Calculations on La2YFe2RuSi6 (C2/m) with r²SCAN yield a mean distance from Fe to its 6 nearest neighbours of 2.336 Å and a mean distance from Ru to its 6 nearest neighbours of 2.434 Å.